Task: estimate the HSE06//r²SCAN+rVV10 result for the removal of one surface atom as SiCl3(g) on initially bare Si(111)-(2×2) adatom–rest-atom surface after adsorption of 5.9 HCl per nm² (surface unit cell of 1.53 nm²) (remark: not checked against measurements; a rebuilt layer, which a real surface needn't reach; an upper bound).
Answer: removal energy (at the easiest site found, with any ligands taken from the surface) 2.67 eV

Q: What does rev-vdW-DF2//r²SCAN+rVV10 give for the removal of one surface atom as Zr(g) on initially clean ZrN(100) after adsorption of 2.4 O atoms per nm² (surface unit cell of 0.84 nm²) (remark: not checked against measurements; a rebuilt layer, which a real surface needn't reach; an upper bound)?
A: The removal energy (at the easiest site found, with any ligands taken from the surface) is 9.19 eV.

Q: What does RPBE//r²SCAN+rVV10 give for the removal of one surface atom as SiCl4(g) on low-quartz SiO2(0001), initially bare with surface Si-O-Si linkages, after 3.5 O per square nanometer are each substituted with 2 Cl (surface unit cell of 1.44 nm²) (remark: not checked against measurements; a rebuilt layer, which a real surface needn't reach; an upper bound)?
A: The removal energy (at the easiest site found, with any ligands taken from the surface) is 4.43 eV.

Task: estimate the rev-vdW-DF2//r²SCAN+rVV10 result for the removal of one surface atom as CCl4(g) on initially bare 4H-SiC(11-20) slab + 11.2 Cl nm⁻² (surface unit cell of 1.07 nm²) (remark: not checked against measurements; a rebuilt layer, which a real surface needn't reach; an upper bound).
Answer: removal energy (at the easiest site found, with any ligands taken from the surface) 7.81 eV

Task: estimate the r²SCAN+rVV10 result for the removal of one surface atom as GeCl4(g) on partially Cl-substituted Ge(111):H (one H per top Ge atom, 4.8 H nm⁻² exchanged for Cl) (surface unit cell of 1.25 nm²) (remark: not checked against measurements; an upper bound).
Answer: removal energy (at the easiest site found, with any ligands taken from the surface) 5.53 eV

Q: What does RPBE//r²SCAN+rVV10 give for the removal of one surface atom as H2O(g) on otherwise bare amorphous Al2O3 slab carrying 5.4 adsorbed HCl per nm² (surface unit cell of 1.11 nm²) (remark: not checked against measurements; a rebuilt layer, which a real surface needn't reach; an upper bound; one patch of a glass that a learned potential made)?
A: The removal energy (at the easiest site found, with any ligands taken from the surface) is 0.31 eV.

Q: What does HSE06//r²SCAN+rVV10 give for the removal of one surface atom as AsBr3(g) on initially bare GaAs(110), after adsorbing 5.9 Br per nm² (1.35 nm² cell) (remark: not checked against measurements; a rebuilt layer, which a real surface needn't reach; an upper bound)?
A: The removal energy (at the easiest site found, with any ligands taken from the surface) is 3.46 eV.

Task: estimate the rev-vdW-DF2//r²SCAN+rVV10 result for the removal of one surface atom as SiCl4(g) on β-Si3N4(0001) (6.0 OH/nm², 6.0 NH/nm²) after uptake of 4.0 HCl/nm² (surface unit cell of 1.50 nm²) (remark: not checked against measurements; a rebuilt layer, which a real surface needn't reach; an upper bound; the starting surface has a lower form).
Answer: removal energy (at the easiest site found, with any ligands taken from the surface) 4.50 eV

Q: What does rev-vdW-DF2//r²SCAN+rVV10 give for the removal of one surface atom as HfF(g) on initially clean HfN(100) after adsorption of 4.9 F atoms per nm² (surface unit cell of 0.81 nm²) (remark: not checked against measurements; an upper bound; r2SCAN+rVV10's magnetism here may be an artefact)?
A: The removal energy (at the easiest site found, with any ligands taken from the surface) is 7.58 eV.

Task: estimate the rev-vdW-DF2//r²SCAN+rVV10 result for the removal of one surface atom as H2O(g) on rearranged, initially bare monoclinic HfO2(001) surface at an adsorbed HBr coverage of 11.4 nm⁻² (surface unit cell of 1.05 nm²) (remark: not checked against measurements; a rebuilt layer, which a real surface needn't reach; an upper bound).
Answer: removal energy (at the easiest site found, with any ligands taken from the surface) 1.00 eV

Q: What does RPBE//r²SCAN+rVV10 give for the removal of one surface atom as MoBr5(g) on Mo(211) surface carrying 8.3 adsorbed bromine atoms per nm², with no termination before adsorption (surface unit cell of 0.97 nm²) (remark: not checked against measurements; an upper bound; r2SCAN+rVV10's magnetism here may be an artefact)?
A: The removal energy (at the easiest site found, with any ligands taken from the surface) is 6.89 eV.

Q: What does rev-vdW-DF2//r²SCAN+rVV10 give for the removal of one surface atom as MgF2(g) on fluorinated MgO(111), 13.1/nm² bridging F, 1.1/nm² adsorbed HF (surface unit cell of 0.92 nm²) (remark: not checked against measurements; an upper bound)?
A: The removal energy (at the easiest site found, with any ligands taken from the surface) is 4.90 eV.